HSE06 hybrid DFT run on Bi12TiO20 (I23) finished: electronic permittivity = 5.41, refractive index = 2.33, birefringence = 0.000, reflectance below the gap = 0.159, electronic polarisability = 75.7 Å³ per formula unit [experimental value: refractive index 2.7 (single crystal)]